DFT results

Q: What does r²SCAN+rVV10 shifted to the HSE06 gap give for Sc3SBr4Cl3 in P3m1?
A: The lowest photon energy with direct absorption coefficient α_dir ≥ 1 μm⁻¹ is 3.87 eV, the theoretical absorption onset relative to the band gap is 0.03 eV, the lowest photon energy with direct absorption coefficient α_dir ≥ 10 μm⁻¹ is 4.33 eV, the direct absorption coefficient at 589 nm is 0.00 per μm and the ideal solar conversion efficiency of a 0.5 micron thick PV cell without phonon-assisted absorption is 0.1 %.

Task: estimate the r²SCAN+rVV10 shifted to the HSE06 gap result for InCs3Cl4 in Cmcm.
Answer: lowest photon energy with direct absorption coefficient α_dir ≥ 1 μm⁻¹ 4.19 eV, theoretical absorption onset relative to the band gap 0.24 eV, lowest photon energy with direct absorption coefficient α_dir ≥ 10 μm⁻¹ 4.27 eV, direct absorption coefficient at 589 nm 0.00 per μm and ideal solar conversion efficiency of a 0.5 micron thick PV cell without phonon-assisted absorption 0.0 %

Task: estimate the r²SCAN+rVV10 shifted to the HSE06 gap result for PbCl4 in C2/c.
Answer: lowest photon energy with direct absorption coefficient α_dir ≥ 1 μm⁻¹ 2.94 eV, theoretical absorption onset relative to the band gap 0.01 eV, lowest photon energy with direct absorption coefficient α_dir ≥ 10 μm⁻¹ 3.19 eV, direct absorption coefficient at 589 nm 0.00 per μm and ideal solar conversion efficiency of a 0.5 micron thick PV cell without phonon-assisted absorption 5.2 %

Task: estimate the r²SCAN shifted to the HSE06 gap result for Ruddlesden-Popper Sr2TiO4 in I4/mmm.
Answer: lowest photon energy with direct absorption coefficient α_dir ≥ 1 μm⁻¹ 3.84 eV, theoretical absorption onset relative to the band gap 0.32 eV, lowest photon energy with direct absorption coefficient α_dir ≥ 10 μm⁻¹ 4.61 eV, direct absorption coefficient at 589 nm 0.00 per μm and ideal solar conversion efficiency of a 0.5 micron thick PV cell without phonon-assisted absorption 0.2 %